Simulation summary

gaseous SiH2(CO)⁺, doublet, cation of: carbonyldihydridosilicon; ωB97X-D3(BJ); Si partial atomic charge (Hirshfeld): 0.58 e; Hirshfeld charge per H atom: 0.02 e; Hirshfeld partial charge on the carbonyl (CO) ligand: 0.37 e; Hirshfeld N_α − N_β for the Si atom: 0.75; integrated spin density on each H atom (Hirshfeld partitioning): 0.04; Hirshfeld spin population on the carbonyl ligand: 0.16
reaction Ru(CH2CHCHCH2)(PhEt)* → Ru(PhEt)* + CH2CHCHCH2* on Ru(0001), PhEt: ethylbenzene; rev-vdW-DF2 (remark: this method puts whole depositions too far uphill); reaction energy relative to isolated adsorbed species, without coadsorbate interactions: -0.82 eV
Cu2O(100) with bridging OH at an areal density of 5.6/nm², standing in for copper's native oxide, reaction O-H* + Mo(cht)(CO)3 → O-Mo(CO)3(cht·H)* (Mo(cht)(CO)3 = tricarbonyl(cycloheptatriene)molybdenum), 1.43 nm² cell, gas at 10 Pa; transition-state theory on r²SCAN+rVV10 (remark: this method missed its lab check on sticking probabilities; a higher saddle may lie on the way; the product can fall back, so it assumes a further step that takes 1 s; with estimated vibrations); lg(r_net / s⁻¹) per site, competing pathways excluded, T = 150 °C: -6.1; lg(r_net / s⁻¹) per site, competing pathways excluded, T = 250 °C: -7.9; lg(r_net / s⁻¹) per site, competing pathways excluded, T = 350 °C: -9.1; lg(r_net / s⁻¹) per site, competing pathways excluded, T = 450 °C: -9.9
atomic H adsorbed on Si-terminated CoSi2(111) precovered with 3.6 CO per nm², 1.12 nm² cell; r²SCAN+rVV10//rev-vdW-DF2 (remark: the same calculation in rev-vdW-DF2 missed its lab check on clean surfaces); E_f [reference species: H2(g)]: -0.23 eV; ΔE_ads relative to the clean surface (positive = weaker adsorption): 0.28 eV
Mo2N (fcc metal with ordered N in half of its octahedral holes)(001) / hcp Ru(0001) junction, listed from the bottom up, matched at 6:17 surface cells, strained by up to 1.8%, each crystal's close-packed rows turned from the last one's by 4°; PBEsol + Landauer transport (remark: the same calculation in r2SCAN missed its lab check on sharp joins of pure metals; an idealized interface); areal resistance: 1.95 fΩ m²; mean probability of reflection for electrons arriving from the underlying Mo2N: 51.3 %; mean probability of electron backscattering into the upper Ru for incidence from that side: 80.0 %; Landauer–Büttiker conductance per unit area: 0.3360 ×10¹⁵ S/m²
Au4KSn6 [Fddd], r2SCAN structure, axes a < b < c; HSE06 + Boltzmann transport with a constant mean free path (remark: the same calculation in r2SCAN missed its lab check; so anisotropic that a polycrystal's value can lie far from the mean); ordinary R_H at 295 K (H ∥ a, low-field limit, negative if electron-like): 12.7 ×10⁻¹⁰ m³/C; ordinary Hall coefficient for B ∥ b and ω_cτ ≪ 1 at 295 K (R_H < 0 for electrons): 5.83 ×10⁻¹⁰ m³/C; ordinary part of the weak-field Hall coefficient at 295 K for H//c (R_H < 0 if electron-like): 6.45 ×10⁻¹⁰ m³/C; direction-averaged initial slope dρ_H/dB of the ordinary Hall resistivity at 295 K (negative if electron-like): 8.33 ×10⁻¹⁰ m³/C
interstitial H in a-InGaZnO4 cooled at a rate of 270 K ps⁻¹, 168-atom sample no. 1; r²SCAN + transition-state theory (remark: a learned potential made the glass; the activation energy is too high, to judge by measurements); activation energy of diffusion for the defect in the +1 charge state, 100–400 °C: 1.37 eV; log10 of the Arrhenius prefactor of the diffusivity in cm²/s for charge +1 between 100 and 400 °C: -0.5
reaction of H3PO4(aq) with the low-k SiOCH model cluster Si(OSiH3)(CH3)2-OSiH3 that cleaves the Si–O bond, 3 further explicit waters, etchant at 1 mol/L, direct path with no adduct; B3LYP-D4/C-PCM (remark: this method missed its lab check); ΔG at 25 °C from the lower to the upper of the two points defining the ωB97M-V barrier: 102.4 kJ mol⁻¹
amorphous SiO2 with 4.1 OH groups/nm², C atom (in C6H20AlN3; bonded to 3 H and N; C-N 1.49 Å; one of 4 alike) of reacted Al(NMe2)3 (turned into C6H20AlN3 (with H2 from the slab, on O)), coverage 0.69 per nm²; r²SCAN on r²SCAN+rVV10 geometries (remark: one small patch, and a learned potential made the glass; the surface is metastable, as it has a lower form; other products may be lower); Bader charge on C in the ground state: 0.33 e; final-state Bader charge of C, including the core-hole charge: -0.80 e; adsorbate's uptake of Bader electrons in response to core ionisation (overstates the charge transfer): 0.06; highest minus lowest initial-state C 1s core-level shift (CLS) among like atoms: 0.31 eV
NbOI2-structured monolayer NbOCl2, at +4% strain along the metal-oxygen chain axis with the other axis held, in a form with the cell's two metals shifted opposite ways, on the polar form's lattice; LDA (remark: not checked against measurements); E − E_polar: 20.58 meV per 8-atom cell
the gas-phase reaction BiH2(NEt2) → BiH3 + EtN=CHMe; transition-state theory on ωB97M(2)//PBE0-D3(BJ) (remark: not checked against measurements); log10 of the high-pressure-limit rate constant in s⁻¹ at 200 °C: -14.6; log10 of the high-pressure-limit rate constant in s⁻¹ at 300 °C: -9.7; log10 of the high-pressure-limit rate constant in s⁻¹ at 400 °C: -6.2
Ga vacancy near the interface of Al2O3 on GaN(0001), 6.1 Å into the GaN from interface 1, the Ga face, (0001), of GaN against Al2O3, at a site bonded to 4 N; HSE06 (remark: one site in one model; this method missed its lab check); vertical trap level above E_V of GaN, charge state -2 → -3: 2.94 eV; energy gained by relaxing the defect in charge state -3 from the geometry of charge state -2: 0.71 eV; vertical trap level above E_V of GaN, charge state -3 → -2: 1.66 eV; energy gained by relaxing the defect in charge state -2 from the geometry of charge state -3: 0.57 eV; ΔQ between the relaxed geometries of charge states -2 and -3: 2.1 amu^½ Å